With PBEsol ΔSCF on r2SCAN+rVV10 geometries, we obtain for a surface Ti atom (bonded to 7 Si, and to F and N of the adsorbate; 0.1 Å above the adsorbate-free surface's top heavy atom) beside reacted NF3 (split into N (on Si and Ti), F (on Si) and 2 × F (on Ti)) on bare (001) surface of C54-TiSi$_2$ (θ = 0.64 nm⁻²) (remark: its lab check passed, but had no case like this; the thin slab distorts; the surface is metastable, as it has a lower form; other products may be lower) a core-level Ti 2p3/2 binding-energy shift (relative to the substrate's own line) of 1.15 eV.
With r2SCAN ΔSCF on r2SCAN+rVV10 geometries, we obtain for a surface Ti atom (bonded to 5 O, and to Cl of the adsorbate; 1.4 Å below the adsorbate-free surface's top heavy atom; one of 2 alike) beside the adsorbed product of the step MoO2Cl2 → MoO2Cl* + Cl* on clean rutile TiO$_2$(110) surface (θ = 0.87 nm⁻²) (remark: its lab check passed, but had no case like this; the product may have lower forms; less sure, as electrons probably drifted into a level that the hole pulls down; less sure for a transition metal in a compound) a core-level Ti 2p3/2 binding-energy shift (relative to the substrate's own line) of 0.09 eV and a final-state (screening) part of the Ti 2p3/2 shift (relative to the substrate's own line) of 0.00 eV.
With r2SCAN ΔSCF on r2SCAN+rVV10 geometries, we obtain for a surface Ti atom (bonded to H and 5 N; 0.1 Å above the adsorbate-free surface's top heavy atom) beside reacted HF (split into F (on Ti) and H (on Ti)) on bare TiN(100) (coverage 0.86 per nm²) (remark: its lab check passed, but had no case like this; other products may be lower) a core-level Ti 2p3/2 binding-energy shift (relative to the substrate's own line) of 0.31 eV, an initial-state part of the Ti 2p3/2 shift (relative to the substrate's own line) of 0.24 eV and a final-state (screening) part of the Ti 2p3/2 shift (relative to the substrate's own line) of 0.07 eV.
Calculations on a Ti atom (in Cl3Ti; bonded to 3 Cl, and to 2 O of the surface) of the adsorbed product of the step O-H* + TiCl4 → O-TiCl3* + HCl on hydroxylated monoclinic HfO2(-111), with 2.3 terminal OH and 2.3 bridging OH per nm² (coverage 0.76 per nm²) with r2SCAN ΔSCF on r2SCAN+rVV10 geometries (remark: not checked against measurements; the product may have lower forms; less sure, as electrons probably drifted into a level that the hole pulls down; less sure for a transition metal in a compound) yield a core-level Ti 2p3/2 binding-energy shift (relative to Ti bonded to 4 Cl in gaseous TiCl4) of -2.30 eV and a final-state (screening) part of the Ti 2p3/2 shift (relative to Ti bonded to 4 Cl in gaseous TiCl4) of -1.19 eV.